{"compound": "Cs₃CeF₆", "space_group": "Fm3̄m, no. 225", "method": "r2SCAN meta-GGA", "volumetric mass density [g cm⁻³]": 4.12, "energy of cohesion [eV/atom]": 4.58}
{"compound": "LiTl₂FeCl₆", "space_group": "P4/mbm, no. 127", "method": "r2SCAN+U+rVV10", "volumetric mass density [g cm⁻³]": 4.84}
{"compound": "CdCr(BF₄)₂", "space_group": "P1̄, no. 2", "method": "r2SCAN+rVV10", "volumetric mass density [g cm⁻³]": 3.27, "energy of cohesion [eV/atom]": 4.69}
{"compound": "CdP₈Te", "space_group": "P2, no. 3", "method": "r2SCAN meta-GGA", "volumetric mass density [g cm⁻³]": 3.28, "decomposition energy (negative if stable) [meV per atom]": 22, "energy of cohesion [eV/atom]": 3.13}
{"compound": "Na3Ag2Au7", "space_group": "R-3m", "method": "r2SCAN meta-GGA", "volumetric mass density [g cm⁻³]": 11.32, "decomposition energy (negative if stable) [meV per atom]": 31, "energy of cohesion [eV/atom]": 3.02, "density of states at the Fermi level [per eV per atom]": 0.22}
{"compound": "Ac₂CuNiO₅", "space_group": "Cmmm, no. 65", "method": "r2SCAN meta-GGA", "volumetric mass density [g cm⁻³]": 8.94, "decomposition energy (negative if stable) [meV per atom]": 17, "energy of cohesion [eV/atom]": 5.77}
{"compound": "Ba₂NiOsO₆", "space_group": "P6₃mc, no. 186", "method": "r2SCAN meta-GGA", "volumetric mass density [g cm⁻³]": 7.58, "energy of cohesion [eV/atom]": 5.45, "density of states at the Fermi level [per eV per atom]": 0.397}
{"compound": "CsLiCdSe₂", "space_group": "I4̄m2, no. 119", "method": "r2SCAN meta-GGA", "volumetric mass density [g cm⁻³]": 4.74, "decomposition energy (negative if stable) [meV per atom]": -39, "energy of cohesion [eV/atom]": 2.93}
{"compound": "V4ReAs4", "space_group": "I4/m", "method": "r2SCAN meta-GGA", "volumetric mass density [g cm⁻³]": 8.18, "decomposition energy (negative if stable) [meV per atom]": 47, "energy of cohesion [eV/atom]": 4.73, "density of states at the Fermi level [per eV per atom]": 0.58}
{"compound": "Mg₅Hg₃F₁₂", "space_group": "P3̄1m, no. 162", "method": "r2SCAN meta-GGA", "volumetric mass density [g cm⁻³]": 4.77, "energy of cohesion [eV/atom]": 4.11}
{"compound": "LaRh₃Pb₂", "space_group": "P6/mmm, no. 191", "method": "r2SCAN meta-GGA", "volumetric mass density [g cm⁻³]": 11.26, "energy of cohesion [eV/atom]": 4.69, "density of states at the Fermi level [per eV per atom]": 0.40}
{"compound": "Cr₂SbAsO₆", "space_group": "R3, no. 146", "method": "r2SCAN meta-GGA", "volumetric mass density [g cm⁻³]": 4.59, "decomposition energy (negative if stable) [meV per atom]": -3, "energy of cohesion [eV/atom]": 4.84}
{"compound": "W4CrGaB2", "space_group": "I4/mcm", "method": "r2SCAN meta-GGA", "volumetric mass density [g cm⁻³]": 14.78, "decomposition energy (negative if stable) [meV per atom]": 55, "energy of cohesion [eV/atom]": 6.51, "density of states at the Fermi level [per eV per atom]": 0.47}
{"compound": "YNiGe", "space_group": "Pnma", "method": "r2SCAN meta-GGA", "volumetric mass density [g cm⁻³]": 6.91, "decomposition energy (negative if stable) [meV per atom]": -35, "energy of cohesion [eV/atom]": 5.05, "density of states at the Fermi level [per eV per atom]": 0.54}
{"compound": "CsCoTaTe4", "space_group": "I-4", "method": "r2SCAN meta-GGA", "volumetric mass density [g cm⁻³]": 5.47, "decomposition energy (negative if stable) [meV per atom]": 46, "energy of cohesion [eV/atom]": 3.75}
{"compound": "KN5", "space_group": "Cmcm", "method": "r2SCAN meta-GGA", "volumetric mass density [g cm⁻³]": 1.83, "energy of cohesion [eV/atom]": 4.10, "experiment": "KN5 (phase not stated): density = 2.002 g/cm³ (single crystal, 150 K, X-ray diffraction)"}
{"compound": "NaAg2SbS3", "space_group": "Cc", "method": "r2SCAN+rVV10", "volumetric mass density [g cm⁻³]": 4.69, "decomposition energy (negative if stable) [meV per atom]": 85, "energy of cohesion [eV/atom]": 3.21}
{"compound": "LaEuFe₂O₆", "space_group": "Pmn2₁, no. 31", "method": "r2SCAN+U", "volumetric mass density [g cm⁻³]": 6.94, "decomposition energy (negative if stable) [meV per atom]": 4}
{"compound": "NaMgBi", "space_group": "P4/nmm, no. 129", "method": "r2SCAN+rVV10", "volumetric mass density [g cm⁻³]": 4.99, "decomposition energy (negative if stable) [meV per atom]": -96, "energy of cohesion [eV/atom]": 2.35}
{"compound": "MnAg₂Au₂", "space_group": "C2/m, no. 12", "method": "GGA-PBE", "volumetric mass density [g cm⁻³]": 12.81, "decomposition energy (negative if stable) [meV per atom]": 43, "energy of cohesion [eV/atom]": 3.03, "density of states at the Fermi level [per eV per atom]": 0.34}
{"compound": "BeFe₂(SO₄)F₄", "space_group": "Amm2, no. 38", "method": "r2SCAN+U", "volumetric mass density [g cm⁻³]": 3.50, "decomposition energy (negative if stable) [meV per atom]": 11}
{"compound": "CsBiMn₄Cl₆", "space_group": "F4̄3m, no. 216", "method": "r2SCAN+U+rVV10", "volumetric mass density [g cm⁻³]": 2.76, "decomposition energy (negative if stable) [meV per atom]": 159}
{"compound": "TlCuCdS₂", "space_group": "I4̄m2, no. 119", "method": "r2SCAN meta-GGA", "volumetric mass density [g cm⁻³]": 6.60, "energy of cohesion [eV/atom]": 3.01}
{"compound": "RbVWBr₆", "space_group": "P2₁/m, no. 11", "method": "r2SCAN+U+rVV10", "volumetric mass density [g cm⁻³]": 4.71, "decomposition energy (negative if stable) [meV per atom]": 21}
{"compound": "strontium nitride iodide", "space_group": "R3̄m, no. 166", "method": "r2SCAN+rVV10", "volumetric mass density [g cm⁻³]": 4.94, "decomposition energy (negative if stable) [meV per atom]": -82, "energy of cohesion [eV/atom]": 3.88}
{"compound": "Ti2Os2Be", "space_group": "I4/mmm", "method": "r2SCAN+rVV10", "volumetric mass density [g cm⁻³]": 11.67, "decomposition energy (negative if stable) [meV per atom]": 426, "energy of cohesion [eV/atom]": 6.49, "density of states at the Fermi level [per eV per atom]": 0.72}
{"compound": "Fe₃NbN₄", "space_group": "Pm3̄m, no. 221", "method": "r2SCAN meta-GGA", "volumetric mass density [g cm⁻³]": 6.72, "decomposition energy (negative if stable) [meV per atom]": 113, "energy of cohesion [eV/atom]": 5.29, "density of states at the Fermi level [per eV per atom]": 0.33}
{"compound": "Ba3P2Se8", "space_group": "P-3m1", "method": "r2SCAN+rVV10", "volumetric mass density [g cm⁻³]": 4.88, "decomposition energy (negative if stable) [meV per atom]": 29, "energy of cohesion [eV/atom]": 4.01}
{"compound": "WIr₂", "space_group": "Cmcm, no. 63", "method": "r2SCAN meta-GGA", "volumetric mass density [g cm⁻³]": 21.53, "energy of cohesion [eV/atom]": 7.75, "density of states at the Fermi level [per eV per atom]": 0.588}
{"compound": "Co₃Se₂S", "space_group": "Pmmn, no. 59", "method": "r2SCAN meta-GGA", "volumetric mass density [g cm⁻³]": 5.16, "decomposition energy (negative if stable) [meV per atom]": 112, "energy of cohesion [eV/atom]": 3.96, "density of states at the Fermi level [per eV per atom]": 0.33}
{"compound": "Li3PS4", "space_group": "I-42m", "method": "r2SCAN meta-GGA", "volumetric mass density [g cm⁻³]": 1.91, "energy of cohesion [eV/atom]": 3.56}
{"compound": "CuThNTe", "space_group": "P4/nmm, no. 129", "method": "r2SCAN+D4", "volumetric mass density [g cm⁻³]": 9.06, "decomposition energy (negative if stable) [meV per atom]": 11}